Simulation summary

AgIrSc2 [Fm-3m], constrained to the Sc2IrCu lattice
functional: DFT (r2SCAN)
DOS within ~0.2 eV of E_F: 0.501 states/eV per atom
mean Fermi speed: 5.265 10⁵ m/s